full matrix elements in PBEsol, on HSE06's bands gives lithium niobate-type GeO<sub>3</sub>Zn a full-matrix-element electron mobility of 270 cm2/V·s. full matrix elements in PBEsol, on HSE06's bands predicts that GaMg<sub>2</sub>N<sub>4</sub>Sb (Pc, no. 7) (carriers: electrons) has a full-matrix-element electron mobility of 800 cm2/V·s. full matrix elements in PBEsol, on HSE06's bands predicts that MgP<sub>4</sub> (P2<sub>1</sub>/c, no. 14) has a full-matrix-element electron mobility of 130 cm2/V·s and a hole mobility μ<sub>h</sub> (full matrix elements) of 160 cm2/V·s. full matrix elements in PBEsol, on HSE06's bands predicts that CaGa<sub>2</sub>P<sub>2</sub> (P6<sub>3</sub>/mmc, no. 194) has a full-matrix-element electron mobility of 180 cm2/V·s and a hole mobility μ<sub>h</sub> (full matrix elements) of 680 cm2/V·s. full matrix elements in PBEsol, on HSE06's bands gives Cu<sub>2</sub>O<sub>2</sub>Sr (I4<sub>1</sub>/amd, no. 141) (carriers: both) a full-matrix-element electron mobility of 110 cm2/V·s. full matrix elements in PBEsol, on HSE06's bands gives BaCdO<sub>2</sub> (Pnma, no. 62) a full-matrix-element electron mobility of 130 cm2/V·s. full matrix elements in PBEsol, on HSE06's bands gives 1T-PtS2 (P-3m1) a full-matrix-element electron mobility of 440 cm2/V·s. full matrix elements in PBEsol, on HSE06's bands gives As<sub>2</sub>CaO<sub>6</sub> (P-31m, no. 162) a full-matrix-element electron mobility of 86 cm2/V·s. full matrix elements in PBEsol, on HSE06's bands gives ordered Mg<sub>0.75</sub>Cd<sub>0.25</sub>O (Cmmm, no. 65) (carriers: electrons) a full-matrix-element electron mobility of 230 cm2/V·s. full matrix elements in PBEsol, on HSE06's bands gives GeInSe<sub>3</sub> (P-31m, no. 162) a full-matrix-element electron mobility of 460 cm2/V·s. full matrix elements in PBEsol, on HSE06's bands gives O<sub>3</sub>SrZn<sub>2</sub> (Immm, no. 71) a full-matrix-element electron mobility of 130 cm2/V·s and a hole mobility μ<sub>h</sub> (full matrix elements) of 14 cm2/V·s. full matrix elements in PBEsol, on HSE06's bands predicts that Al<sub>2</sub>GeSe (I-42d, no. 122) has a full-matrix-element electron mobility of 270 cm2/V·s and a hole mobility μ<sub>h</sub> (full matrix elements) of 55 cm2/V·s.